formula, space group, case, method, remark, result
amorphous HfO2 surface with an F coverage of 6.7 nm⁻², -, "etch step *HfF4 + HF(g) → *HfF4-F + H (on 1 O) (HF splitting its H-F bond), one Hf at the site coordinated before the step to O at 1.96, 2.03 and 2.03 Å and F at 2.16, 2.18, 2.25 and 2.43 Å, 1.19 nm² simulation cell", HSE06-D3(BJ)//r2SCAN+rVV10, "not checked against measurements; one patch of a glass that a learned potential made; one site of one small amorphous model; the surface is metastable, as it has a lower form", "adsorption energy of the reactant in the initial state, negative when bound -1.06 eV"
"tetragonal HfO2 in P42/nmc with Zr on 25% of cation sites, dopants filling adjacent cation planes in sequence, normal to b of the polar phase", -, fully relaxed Hf24Zr8O64 supercell, r2SCAN+rVV10, -, "effective coordination number of zirconium 6.8; d_mean(Zr), bond length 2.158 Å; effective coordination number of hafnium 6.6; d_mean(Hf), bond length 2.139 Å; effective coordination number of oxygen 3.3; d_mean(O), bond length 2.144 Å"
Si2N2O, Cmc21, "B on Si's site, in its lowest form at each charge", HSE06, the supercell may bias an open shell's anisotropy; not checked against measurements, "lowest principal value of the defect elastic dipole, q = +1, Fermi energy at the valence-band maximum (expansion positive) -14.1 eV; second-largest principal value of the elastic dipole tensor P_ij at q = +1 with the Fermi level at the valence band edge (positive sign for expansion) -8.6 eV; highest principal component of the elastic dipole tensor, P_max (charge state +1, Fermi level at the valence band maximum, positive for expansion of the host) -6.9 eV"
the gas-phase reaction AsH2(tBu) → AsH + isobutane, -, -, ωB97M(2)//PBE0-D3(BJ), not checked against measurements; the products need a change of spin, one-step enthalpic barrier at 298 K 203.3 kJ/mol